## Ag₂NpSe₄Tl₂ (C2/m)
r2SCAN+rVV10 results
electron effective mass m*: 3.60 m0

## NSe₃Ti₃ (P2₁/m)
r2SCAN results
average Bader charge of Ti: 1.60 e
average Bader charge of N: -1.92 e
average Bader charge of Se: -0.96 e